Simulation summary

formula	symmetry	theory	remark	energy per atom referenced to the P6/mmm structure [meV atom⁻¹]
Hg	I4/mmm	PBEsol	doubtful: it includes the strain energy of another functional's geometry	-1.06